CCrNZr [R3m, rhombohedral] was studied in GGA-PBEsol (remark: not the ground state), where its frequency of the lowest Γ-point optical mode (negative values denote imaginary frequencies) equals 182.1 cm⁻¹. Within optB88-vdW, a Zr dopant on a Ca site (Zr<sub>Ca</sub>) (12-fold site) in Ca<sub>3</sub>Ga<sub>9</sub>Zn<sub>2</sub> [C2/m, monoclinic] (1 out of 6) is found to have a DOS near E<sub>F</sub> (about ±0.4 eV) of 0.319 states/eV per atom. A sheet of WMo2S5Te [Cm] (1 layer) was studied in vdW-DF-cx, where its calculated E<sub>g</sub> equals 1.50 eV. the PtRu<sub>4</sub>Sc<sub>5</sub> (101) surface [P4/mmm, tetragonal] (12.5-Å-thick slab) was studied in GGA-PBEsol, where its DOS near E<sub>F</sub> (about ±0.2 eV) equals 0.761 states/eV per atom. Within GGA-PBEsol, AgCuGe<sub>2</sub>La [I-4m2, tetragonal] is found to have a ΔH<sub>f</sub> of -0.53 eV/atom. A Cl dopant on a Se site (Cl<sub>Se</sub>) (site 4 of 6) in HfSe<sub>6</sub>Te<sub>2</sub>Zr<sub>3</sub> [Cm, monoclinic] (1 out of 24) was studied in HSE06+D3(BJ), where its calculated widest DOS gap near the Fermi level E<sub>F</sub> equals 0.331 eV and its calculated ε(lowest unoccupied) − ε(highest occupied) equals 0.000 eV. The neutral Ge vacancy (V<sub>Ge</sub>) (next to 3 S and 3 Te) in Ge<sub>2</sub>SSn<sub>2</sub>Te<sub>3</sub> [R3m, rhombohedral] (32-atom supercell) was studied in r2SCAN+rVV10, where its calculated widest DOS gap near the Fermi level E<sub>F</sub> equals 0.500 eV and its calculated ε(lowest unoccupied) − ε(highest occupied) equals 0.000 eV. the Co<sub>7</sub>Ga<sub>3</sub> (100) surface [C2/m, monoclinic] (11.3-Å-thick slab) was studied in PBEsol+DMFT, where its calculated E<sub>g</sub> equals 0.00 eV. Within OFR2, neutral H at an interstitial site (H<sub>i</sub>) in MoTa<sub>2</sub> [I4/mmm, tetragonal] (tantalum-rich, 27 atoms/cell) (remark: doubtful: it includes the strain energy of another functional's geometry) is found to have a formation enthalpy of -0.38 eV. A sheet of MgMn2Cl6 [C2/m] (2 layers) was studied in r2SCAN+rVV10 (remark: not the ground state), where its largest atomic spin magnetic moment equals 4.566 Bohr magnetons. A Pb dopant on a Sn site (Pb<sub>Sn</sub>) (8-fold site) in Ga<sub>2</sub>In<sub>5</sub>Sn<sub>4</sub> [C2/m, monoclinic] (1 out of 12) was studied in WC (remark: doubtful), where its DOS near E<sub>F</sub> (about ±0.4 eV) equals 0.452 states/eV per atom. Within r2SCAN+D3(BJ), Na2YScSe4 [P2/m] is found to have a ΔH<sub>f</sub> of -1.94 eV/atom.